{"compound": "Ta2W8Al5 intermetallic", "space_group": "Cmmm, no. 65", "system": "no spin", "method": "PBE", "atomic volume [A^3/atom]": 15.7}
{"compound": "B20 CrGe", "method": "PBE", "net spin moment [μ_B/atom]": 0.00}
{"compound": "zinc beryllium platinum sulfide ZnBe2Pt2S5", "space_group": "I-4m2, no. 119", "method": "HSEsol", "decomposition energy ΔE_d (compound minus competing phases) [meV atom⁻¹]": 29}
{"compound": "RbFeSe2", "space_group": "I-4m2", "method": "r2SCAN+rVV10", "atomic volume [A^3/atom]": 26.7}
{"compound": "Cs2PbCl4", "space_group": "I4/mmm", "method": "HSEsol", "net spin moment [μ_B/atom]": 0.00}
{"compound": "CsCl-type NiAl", "method": "PBE", "net spin moment [μ_B/atom]": 0.00}
{"compound": "Ti2N2IBr", "space_group": "Pmm2", "method": "rev-vdW-DF2", "net spin moment [μ_B/atom]": 0.00}
{"compound": "ScAlBC", "space_group": "P-3m1, no. 164", "method": "r2SCAN", "theoretical density [g/cm3]": 3.55, "energy of cohesion [eV per atom]": 5.96, "DOS(E_F) [per eV per atom]": 0.18}